Computed values

Within DD-PBE0 on HSE06 geometries, a complex of a Ca-for-Zr substitution and a C-for-O substitution (CaZr–CO) in monoclinic ZrO2 (space group P21/c) (charge -1, spin 1/2, on the O site with 3 Zr at a mean 2.09 Å, about C1 symmetry, nucleus: O with 3 Zr at 2.06 to 2.10 Å, 2.77 Å from the atom with the most spin) is found to have a Fermi contact hyperfine coupling a_iso of ¹⁷O of -12.5 MHz, an anisotropic part b of the ¹⁷O hyperfine interaction (A∥ = a_iso + 2b) of -4.45 MHz, a ¹⁷O C_Q of -0.80 MHz and a spin-up minus spin-down electron count in the atom's Voronoi cell of 0.029 electrons.
A complex of the O self-interstitial and a W-for-Hf substitution (O_i–W_Hf) in monoclinic HfO2 (charge -1, spin 1/2, about C1 symmetry, nucleus: O with 1 W at 2.01 Å, 2 Hf at 2.14 to 2.22 Å and 1 O at 2.26 Å, part of the defect, 2.01 Å from the atom with the most spin) was studied in HSE06, where its Fermi contact hyperfine coupling a_iso of ¹⁷O equals -3.50 MHz, its anisotropic part b of the ¹⁷O hyperfine interaction (A∥ = a_iso + 2b) equals -6.76 MHz, its ¹⁷O C_Q equals -3.66 MHz, its quadrupolar asymmetry parameter η_Q equals 0.67, its spin-up minus spin-down electron count in the atom's Voronoi cell equals 0.034 electrons and its p contribution to the site's PAW-sphere spin magnetisation equals 0.014 electrons.
A complex of a N-for-O substitution and a Ge-for-Al substitution (NO–GeAl) in alpha-Al2O3 (charge -1, spin 1/2, about C1 symmetry, nucleus: O with 3 Al at 1.82 to 1.98 Å and 1 Ge at 1.98 Å, 1.98 Å from the atom with the most spin, mean of 2 alike) was studied in HSE06 (remark: this charge is never the stable one), where its Fermi contact hyperfine coupling a_iso of ¹⁷O equals -133 MHz, its anisotropic part b of the ¹⁷O hyperfine interaction (A∥ = a_iso + 2b) equals -16.5 MHz, its ¹⁷O C_Q equals 2.22 MHz, its quadrupolar asymmetry parameter η_Q equals 0.55, its spin-up minus spin-down electron count in the atom's Voronoi cell equals 0.104 electrons and its s-orbital spin population in the atom's PAW sphere equals 0.015 electrons.
Within HSE06, F on O's site next to Y on Hf's site in HfZrO4 (space group Pc) (polar orthorhombic phase, Hf and Zr in alternate (001) planes, charge -1, spin 1/2, on the O site with 1 Hf and 2 Zr at a mean 2.11 Å, about C1 symmetry, nucleus: O with 2 Zr at 2.03 to 2.22 Å, 1 Hf at 2.11 Å and 1 Y at 3.00 Å, 2.22 Å from the atom with the most spin) (remark: this charge is never the stable one) is found to have a Fermi contact hyperfine coupling a_iso of ¹⁷O of -4.24 MHz, an anisotropic part b of the ¹⁷O hyperfine interaction (A∥ = a_iso + 2b) of -4.33 MHz, a ¹⁷O C_Q of 1.52 MHz, a quadrupolar asymmetry parameter η_Q of 0.54, a spin-up minus spin-down electron count in the atom's Voronoi cell of 0.058 electrons and a p contribution to the site's PAW-sphere spin magnetisation of 0.014 electrons.
Within HSE06, a complex of a S-for-O substitution and a Fe-for-Ga substitution (SO–FeGa) in β-Ga2O3 (charge +2, spin 5/2, on the O site with 3 Ga at a mean 1.91 Å and the Ga site with 6 O at a mean 2.00 Å, about C1 symmetry, nucleus: O with 3 Ga at 1.88 to 2.13 Å and 1 Fe at 2.02 Å, 2.02 Å from the atom with the most spin) is found to have a Fermi contact hyperfine coupling a_iso of ¹⁷O of -10.9 MHz, an anisotropic part b of the ¹⁷O hyperfine interaction (A∥ = a_iso + 2b) of -3.07 MHz, a ¹⁷O C_Q of -2.78 MHz, a quadrupolar asymmetry parameter η_Q of 0.30, a spin-up minus spin-down electron count in the atom's Voronoi cell of 0.098 electrons and a s-orbital spin population in the atom's PAW sphere of 0.007 electrons.